Calculated properties

Q: What does r2SCAN+rVV10 give for amorphous Si29Zr4.3O66.7 (remark: a learned potential made the glass; the cells have voids; this method failed its lab check; its conductivities tend to be low)?
A: The Allen-Feldman thermal conductivity at 600 K is 0.998 W/mK.

Q: What does r2SCAN with HSE06's shift give for amorphous GeAsSe (atomic ratio Ge:As:Se = 44:21:35) (remark: a learned potential made the glass; this method failed a lab check: Tauc gap, between like materials)?
A: The calculated Tauc bandgap Eg is 0.680 eV.

Task: estimate the r2SCAN+rVV10 result for amorphous Nb8Zr7.4Te16.6O68 (remark: a learned potential made the glass).
Answer: density 5.164 g/cc, elastic modulus (E) 60.050 GPa, mean number of nearest neighbours around a cation 4.922, bond length (mean) 2.007 Å and formation energy relative to the pure elements -2.156 eV per atom

Task: estimate the r2SCAN+rVV10 result for amorphous Ti26.9Ta5.5O67.6 (remark: a learned potential made the glass; this method failed its lab check; its conductivities tend to be low).
Answer: Allen-Feldman thermal conductivity at 600 K 1.29 W/mK

Task: estimate the r2SCAN+rVV10 result for amorphous Zn21.5Sn12.1Si6.9O59.5 (remark: a learned potential made the glass).
Answer: density 5.45 g/cc

Q: What does r2SCAN+rVV10 give for amorphous Zn33.3Si7.6Sn3.6O55.6 (remark: a learned potential made the glass)?
A: The density is 4.99 g/cc.

Task: estimate the r2SCAN+rVV10 result for amorphous SiN0.282 (density 2.593 g/cm³) (remark: a learned potential made the glass).
Answer: elastic modulus (E) 149.328 GPa, bond length (mean) 2.140 Å, formation energy relative to the pure elements -0.187 eV per atom and pressure 1.727 GPa

Q: What does r2SCAN+rVV10 give for amorphous Si81Al19 oxynitride with 50% N (remark: a learned potential made the glass)?
A: The density is 2.80 g/cc.